DFT results

## VNi₆Si (space group P4/mmm)
r2SCAN results
E_f: -0.32 eV atom⁻¹

## HfPt₂ (space group I4/mmm)
LAK results
E_f: -1.17 eV atom⁻¹